formula	symmetry	case	functional	remark	result
ilmenite-type ZnSnO3	R-3	Sn vacancy	HSE06 hybrid DFT	-	donor level (+1/0) above E_v 1.86 eV; donor level (+1/0) below E_c 1.50 eV; transition level (0/-2) above E_v 2.11 eV; transition level (0/-2) below E_c 1.24 eV; transition level (-2/-4) above E_v 2.59 eV; transition level (-2/-4) below E_c 0.76 eV
trigonal Al2TaTi3	P-3m1	(11-20) surface, outermost layer Al2TaTi3, subsurface Al2TaTi3	r2SCAN meta-GGA	-	electron work function 4.55 eV
monoclinic ordered Cu2Hg0.6Zn0.4SnS4	C2	(001) surface, outermost layer a half layer of Hg, subsurface S, Cu, S, Sn, S, Cu, S, Hg, S, Cu, S, Sn and S	r2SCAN meta-GGA	-	shift of the outer Hg atoms toward the vacuum, relative to the slab midplane -0.95 angstrom
α-quartz SiO2	P3221	C on O's site next to interstitial Cu	r2SCAN meta-GGA	-	double donor level (+2/+1) above E_v 0.28 eV; donor level (+1/0) above E_v 2.31 eV; acceptor level (0/-1) above E_v 4.58 eV
LaPdBi	F-43m	interstitial H, in the growth that favours it most	r²SCAN+rVV10 with HSE06 band edges	further charges may be stable	formation energy ΔE_f with the Fermi level at the center of the bandgap 1.22 eV
tetragonal Cu2BiLaO2S2	P4mm	hole trapped by its own lattice distortion	r2SCAN meta-GGA	no self-trapped carrier was found	self-trapping energy E_ST 0.00 eV
pyrochlore lutetium stannate	-	Zr replacing Lu, at the defect's most favorable μ limit	r²SCAN with HSE06 band edges	-	E_form at the VBM (q = +1) -2.13 eV; E_form at the VBM (q = 0) 1.92 eV; E_form at the VBM (q = -1) 6.10 eV
tetragonal CuNaTe	P4/nmm	neutral Te vacancy, Te-rich regime	r2SCAN meta-GGA	-	E_form 2.61 eV
4H-silicon carbide	P63mc	pair made of a C-on-Si antisite defect and a Si-on-C antisite defect	r2SCAN meta-GGA	-	donor level (+1/0) above E_v 0.11 eV
Ta4Rh5Sb5	I-4	(312) surface, ending in Ta2RhSb3 (out of Ta4Rh3Sb4) over Rh (out of RhSb) and Rh, from the bulk band edges	r2SCAN meta-GGA	-	EA 3.78 eV
orthorhombic In11Ni6La5	Cmmm	(100) surface, outermost layer a half layer of Ni, subsurface 2 Ni and, on the other side, outermost layer a half layer of Ni, subsurface LaIn5	r2SCAN meta-GGA	-	avg. surface energy γ_s 1.05 J m-2; isotropic part of the mean tensile surface stress 1.2 N/m
beta-gallium oxide	C2/m	interstitial Ag atom	DD-RSH-CAM	further charges may be stable	E_ZPL (electron capture, initial charge +2) 3.90 eV; reorganization energy for electron capture by the q = +2 defect 0.98 eV; emission maximum assuming radiative electron capture by a center of charge +2 2.93 eV; 300 K emission peak width (FWHM) for capture of a CBM electron by the +2 charge state 0.66 eV
CdI2-type nickel dioxide	-	C replacing O	r²SCAN+rVV10 with HSE06 band edges	further charges may be stable	emission FWHM at 300 K for hole capture in charge state -1 0.29 eV
monoclinic VZrO4	C2/m	(110) surface, outermost layer O, subsurface O and V	r²SCAN+U	-	shift of the outer O atoms toward the vacuum, relative to the slab midplane 0.04 angstrom
hexagonal CuMg4La	P-62m	(10-10) surface, outermost layer Mg, subsurface La	r2SCAN meta-GGA	-	mean of the two principal surface stresses (tension positive) 0.7 N/m
sperrylite (platinum diarsenide)	-	(110) surface, outermost layer As, subsurface Pt2As2	r2SCAN meta-GGA	-	E_surf 1.53 J m-2
monoclinic lithium azide (LiN3)	C2/m	pair of Li_N and N_Li antisite defects, charge: 0	r2SCAN meta-GGA	ends as another defect, in which an exchanged atom lies far from the site that it was given	site-exchange energy for two neighboring atoms 2.82 eV
BaIr2Al9	P6/mmm	dilute Si solute	r2SCAN meta-GGA	it replaces Al	solution energy referenced to the solute chemical potential at saturation 0.70 eV; ΔV -2.4 Å³ per solute atom
orthorhombic Al3Ni2La	Cmcm	(111) surface, outermost layer NiAl2, subsurface Al	r2SCAN meta-GGA	-	E_surf 1.72 J m-2
η2-AlCu	-	dilute Au impurity	r2SCAN meta-GGA	it replaces Cu	solution energy referenced to the solute chemical potential at saturation 0.49 eV; ΔV 7.8 Å³ per solute atom
orthorhombic PtZrSi	Pnma	dilute Cu impurity	r2SCAN meta-GGA	it replaces Pt	solution energy referenced to the solute chemical potential at saturation 0.17 eV; ΔV -2.1 Å³ per solute atom
diamond-cubic germanium	-	Sn-vacancy complex	HSE06 hybrid DFT	-	double acceptor level (-1/-2) above E_v 0.34 eV; double acceptor level (-1/-2) below E_c 0.41 eV
monoclinic W2SrO6	C2/m	(001) surface, outermost layer a half layer of Sr, subsurface 3 O, from the bulk band edges	r²SCAN+U	-	ionization potential (IP) 2.94 eV
cubic TiSr6O8	Fm-3m	F replacing O, Wyckoff 24e, fractional coordinates (0.2, 0, 0), defect formation energy minimized over allowed chemical potentials	r²SCAN with HSE06 band edges	further charges may be stable; Its formation energy is below zero at every Fermi level, so either the crystal takes up this defect in bulk, or a competing phase that would limit it isn't listed	formation energy ΔE_f with the Fermi level at the center of the bandgap -1.48 eV